Nb4N3 (space group I4/mmm), Na migration by the vacancy mechanism, on Nb's site, paired with a vacancy of Nb / optB86b-vdW on r2SCAN geometries (remark: the same calculation in r2SCAN missed its lab check) / activation energy for diffusion with a frozen-in vacancy concentration 3.45 eV